{"formula": "amorphous SiO₂ with 4.1 OH per 100 Å² of surface", "case": "MoCl5 adsorbed on a full inhibitor layer of (tert-butyl)(dimethylamino)dimethylsilane (bound by SiMe2(tBu)(NMe2) + H* → SiC6H15* + C2H7N; 2.1 per nm²), 1.45 nm² supercell", "xc": "r2SCAN+rVV10", "remark": "one patch of a glass that a learned potential made; the slab has a lower form", "shortest chlorine–hydrogen distance, from the molecule to an inhibitor [Å]": 2.81, "Δz of the precursor's Mo from the undisturbed layer's top heavy atom, positive above it [Å]": 0.0, "net QTAIM (Bader) charge of the adsorbed species [e]": -0.04}
{"formula": "clean tungsten (110) surface", "case": "dichlorobis(cyclopentadienyl)hafnium adsorbed on a full inhibitor layer of bis(dimethylamino)dimethylsilane (bound by SiMe2(NMe2)2 → SiC4H12N* + C2H6N*; 1.3 per nm²), 1.48 nm² supercell", "xc": "r2SCAN+rVV10", "remark": "the inhibitors move aside, over an unknown barrier", "shortest chlorine–hydrogen distance, from the molecule to an inhibitor [Å]": 2.71, "Δz of the precursor's Hf from the undisturbed layer's top heavy atom, positive above it [Å]": 2.6, "net QTAIM (Bader) charge of the adsorbed species [e]": -0.03}